{"formula": "FeB-type titanium monosilicide (100) surface", "case": "thickness t = 16.1 Å", "xc": "DFT (PBE)", "work function [eV]": 2.88}
{"formula": "Mo5 W1 (100) surface", "sg": "C2/m, No. 12", "case": "thickness t = 7.7 Å", "xc": "DFT (PBEsol)", "work function [eV]": 4.27}
{"formula": "ordered Ta0.5Nb0.5 (010) surface", "sg": "Cmmm, No. 65", "case": "thickness t = 18.5 Å", "xc": "DFT (PBEsol)", "work function [eV]": 4.71}
{"formula": "Co1 Ni1 Si4 (001) surface", "sg": "C2/m, No. 12", "case": "thickness t = 12.9 Å", "xc": "DFT (PBE)", "work function [eV]": 4.99}
{"formula": "Ge2 Ni1 Ti1 (100) surface", "sg": "Pmn2_1, No. 31", "case": "thickness t = 7.7 Å", "xc": "DFT (PBE)", "work function [eV]": 4.28}
{"formula": "Al2NP", "sg": "R-3m", "case": "(10-10) surface, 4.6 Å film", "xc": "revPBE", "work function [eV]": 4.77}
{"formula": "Hf1 Pt1 Se2 Te2", "case": "nanosheet", "xc": "DFT (PBE)", "remark": "doubtful", "work function [eV]": 4.29}
{"formula": "La1 P2 Ru2 (101) surface", "sg": "I4/mmm, No. 139", "case": "thickness t = 7.5 Å", "xc": "DFT (PBEsol)", "work function [eV]": 4.71}
{"formula": "cadmium selenide (110) surface", "sg": "Fm-3m, No. 225", "case": "thickness t = 8.0 Å", "xc": "DFT (PBEsol)", "work function [eV]": 5.02}
{"formula": "NiAs-type chromium antimonide (10-10) surface", "case": "thickness t = 3.4 Å", "xc": "WC", "work function [eV]": 4.71}
{"formula": "ordered PtGe0.5Si0.5", "case": "film with its surfaces parallel to the (100) planes, ~10 Å thick ({110} of the parent tetragonal lattice), outermost Ge replaced by Ti", "xc": "r2SCAN+rVV10", "work function [eV]": 4.56}
{"formula": "C2 Ta1 V1 (10-10) surface", "sg": "R-3m, No. 166", "case": "thickness t = 4.4 Å", "xc": "DFT (r2SCAN)", "work function [eV]": 4.07}